DFT results

Compound & Symmetry & Theory & Result \\
\hline
Ac2ZnMnO6 & C2/m & r2SCAN+U shifted to the HSE06 gap & refractive index at 589 nm (at 39° from a) 2.37; refractive index at 589 nm (at 15° from b) 2.38; refractive index at 589 nm (along c) 2.39 \\
Bi2 Cs4 Na1 Rb1 & P-6m2 & r2SCAN+rVV10 shifted to the HSE06 gap & refractive index at 589 nm (across c) 3.14; refractive index at 589 nm (along c) 2.40 \\
CsHgSbTe3 & Cmc21 & r2SCAN+rVV10 shifted to the HSE06 gap & refractive index at 589 nm (along a) 4.93; refractive index at 589 nm (along b) 3.97; refractive index at 589 nm (along c) 3.85 \\
Gd4 O4 Se4 Zr1 & C2/m & r2SCAN shifted to the HSE06 gap & refractive index at 589 nm (at 3° from c) 2.47; refractive index at 589 nm (nearly perpendicular to the bc plane) 2.84; refractive index at 589 nm (along b) 3.18 \\